With rev-vdW-DF2, we obtain for the BHN(C(CH₃)(NCH(CH₃)₂))(CH(CH₃)₂)/Cu(111) adsorption system a d(B_ads–Cu_surf), shortest of 2.08 Å, a d(H_ads–Cu_surf), shortest of 1.69 Å, a d(N_ads–Cu_surf), shortest of 2.07 Å, a d(B–H) in the adsorbate of 1.28 Å, a d(B–N) in the adsorbate of 1.46 Å and a length of the longest N-C bond within the adsorbed species of 1.51 Å.